Al1 As3 Ga3 P1 [Pmm2], uniaxially strained by +3% along [100] / SCAN / total energy per atom referenced to zero strain: 7.381 meV per atom / uniaxial stress (tension positive): 3.560 GPa
Pb4Bi4Se5Te5 [Pm], +1.6% biaxial strain in the (001) plane / GFN1-xTB (tight binding) / total energy per atom referenced to zero strain: 2.889 meV per atom / mean in-plane stress (negative in compression): 1.021 GPa
B1 Cr2 [Fddd], uniaxially strained by +4.5% along [100] / PET-MAD-S 1.6 (machine-learned potential) / total energy per atom referenced to zero strain: 23.11 meV per atom / uniaxial stress (tension positive): 17.35 GPa
ZnCdHg3S2Te3 [Pm], -0.5% biaxial strain in the (001) plane / r²SCAN / total energy per atom referenced to zero strain: 0.421 meV per atom / mean in-plane stress (negative in compression): -0.406 GPa
Ir1 Mn4 Ta5 [P4/mmm], uniaxial strain ∥ [110]: +2.4%, transverse dimensions constant / r²SCAN / total energy per atom referenced to zero strain: 9.158 meV per atom / uniaxial stress (tension positive): 8.325 GPa
Co1 W5 [Cmmm], uniaxially strained by -2.25% along [100] / EAM (force field) / total energy per atom referenced to zero strain: 8.534 meV per atom / uniaxial stress (tension positive): -7.849 GPa
Te [P3121], uniaxially strained by +2.4% along [0001] / PBEsol+D3 (remark: doubtful: it relaxed to a cell whose proportions differ from the given one's by over 8%) / total energy per atom referenced to zero strain: 3.513 meV per atom / uniaxial stress (tension positive): 1.594 GPa
Pd2 V1 [Immm], (010) plane strained biaxially by -2% / MEAM (force field) / total energy per atom referenced to zero strain: 6.637 meV per atom / mean in-plane stress (negative in compression): -3.866 GPa
O4 Sr1 [C2/c], under +2.4% shear between [100] and [010] / MACE-MPA-0 (machine-learned potential) (remark: doubtful: it relaxed to a cell whose proportions differ from the given one's by over 8%) / total energy per atom referenced to zero strain: 0.226 meV per atom / τ: 0.236 GPa
MgZnO2 [C2/m], -1.5% biaxial strain in the (001) plane / GGA-PBEsol / total energy per atom referenced to zero strain: 5.072 meV per atom / mean in-plane stress (negative in compression): -5.507 GPa
Ru2 Si1 Ti1 [Fm-3m], uniaxially strained by -0.5% along [110] / LAK / total energy per atom referenced to zero strain: 0.401 meV per atom / uniaxial stress (tension positive): -1.801 GPa
O8 Sr1 Ti1 V2 [P-3m1], (11-20) plane strained biaxially by +1.2% / GGA-PBEsol / total energy per atom referenced to zero strain: 1.333 meV per atom / mean in-plane stress (negative in compression): 1.447 GPa
Ga1 Mn2 O6 V1 [R3], biaxially strained by +1.6% in the (0001) plane, cell otherwise fixed / MACE-MPA-0 (machine-learned potential) / total energy per atom referenced to zero strain: 6.076 meV per atom / mean in-plane stress (negative in compression): 5.362 GPa
α2-Ti3Al, under +1.8% shear between [1-100] and [0001] / GGA-PBEsol / total energy per atom referenced to zero strain: 1.023 meV per atom / τ: 1.135 GPa
cubic TiS2 [Fd-3m], uniaxial strain ∥ [001]: -2.4%, transverse dimensions constant / WC / total energy per atom referenced to zero strain: 2.905 meV per atom / uniaxial stress (tension positive): -2.182 GPa
Cu2 Ge1 Hg1 Se2 Te2 [Amm2], uniaxially strained by +3.6% along [100] / GGA-PBEsol / total energy per atom referenced to zero strain: 5.426 meV per atom / uniaxial stress (tension positive): 1.967 GPa